InYAl2N4 in Pmm2 | DFT (PBE) | effective mass of electrons 0.14 mₑ
Ca2TiSnO6 in P4/mmm | DFT (PBEsol) (remark: doubtful) | effective mass of electrons 0.64 mₑ
ordered Sn0.625Ge0.375O in Imm2, +1.5% (001) biaxial strain | DFT (r2SCAN) | effective mass of electrons 0.26 mₑ
Al4As3Sb in R3m | DFT (PBEsol) | effective mass of electrons 0.09 mₑ